| crystal | symmetry | theory | D(E) averaged from about 0.2 eV below to about 0.2 eV above E_F [states/eV per atom] |
|---|---|---|---|
| TaTiRu2Co2 | Imm2 | LDA | 1.227 |